Computed values

With DFT-r2SCAN, we obtain for a neutral Ga vacancy defect (Va_Ga) (next to 6 Ga, 3 Hf and 3 V) in HfV3Ga2N2 in P3m1 (32 atoms per supercell) an electronic DOS in a window of about ±0.4 eV centered on the Fermi energy of 0.703 states/eV per atom. With DFT-r2SCAN, we obtain for a (010) film of Ru2Si (about 8 Å thick) a computed band gap of 0.00 eV.